(21-30) beta-Si₃N₄ surface / DFT (r2SCAN) / surface energy σ: 2.44 J/m² [measured: Si3N4 (phase not stated): mean surface energy = 1.8 J/m² (clean powder surface)]
Sr₂O(O₃) (Cmcm), (113) surface / DFT (r2SCAN) (remark: perhaps lowered by a distortion) / surface energy σ: 0.47 J/m²
K2Na4PI3 (P-3m1), (01-13) surface / DFT (r2SCAN) / surface energy σ: 0.20 J/m²
Cu2ZnFeAl3Te8 (Cmm2), (001) surface / r²SCAN+rVV10 (remark: may be polar) / surface energy σ: 0.41 J/m²